Simulation summary

Ba2 N1 Ru1 Zn1 (space group P4/mmm) | MS0 | density of states within about 0.2 eV of the Fermi energy: 0.531 states/eV per atom
Ag3 La2 Sc1 (space group P4/mmm), in the Ca2ScAg3 lattice | mBEEF | density of states within about 0.2 eV of the Fermi energy: 0.776 states/eV per atom